{"compound": "monoclinic ordered Ge₀.₄₃₇₅Si₀.₅₆₂₅", "space_group": "No. 8", "system": "neutral Si monovacancy (site 7 of 9), 48-atom supercell, Ge-rich conditions", "method": "LAK", "remark": "doubtful: it includes the strain energy of another functional's geometry", "E_form [eV]": 4.3}
{"compound": "monoclinic Ta₅HfC₅", "space_group": "No. 12", "system": "neutral Ta monovacancy (site 1 of 3), 33-atom supercell, referenced to the pure elements", "method": "HSE06", "remark": "doubtful: it includes the strain energy of another functional's geometry", "E_form [eV]": 4.0}
{"compound": "trigonal In₃P₂Sb", "space_group": "No. 156", "system": "neutral P-on-Sb antisite (site 1 of 2), 48-atom supercell, referenced to the pure elements", "method": "vdW-DF2", "remark": "doubtful: it includes the strain energy of another functional's geometry", "E_form [eV]": -1.2}
{"compound": "Ca2SnGeSe4", "space_group": "P2/m", "system": "neutral Li interstitial, 32-atom cell, from the pure elements", "method": "PET-MAD-S 1.6 (machine-learned potential)", "E_form [eV]": -0.7}
{"compound": "tetragonal Pt₃HfY₂Si₄", "space_group": "No. 115", "system": "neutral Y monovacancy, 30-atom supercell, referenced to the pure elements", "method": "r2SCAN+SOC", "remark": "doubtful: it includes the strain energy of another functional's geometry", "E_form [eV]": 4.4}
{"compound": "rhombohedral SnCdNa₂Cl₆", "space_group": "No. 146", "system": "neutral Sn-on-Na antisite (site 2 of 2), 30-atom supercell, referenced to the pure elements", "method": "MACE-MPA-0+D3(BJ) (machine-learned potential)", "E_form [eV]": 2.8}
{"compound": "PtAu15", "space_group": "P-6m2", "system": "neutral Au vacancy (site 3 of 5), 32-atom cell, Au-rich", "method": "HSE06", "remark": "doubtful: it includes the strain energy of another functional's geometry", "E_form [eV]": 0.7}
{"compound": "hexagonal ZnHf₄C₂Sb", "space_group": "No. 187", "system": "neutral Hf monovacancy (site 2 of 2), 32-atom supercell, referenced to the pure elements", "method": "SG4", "remark": "doubtful: it includes the strain energy of another functional's geometry", "E_form [eV]": 5.0}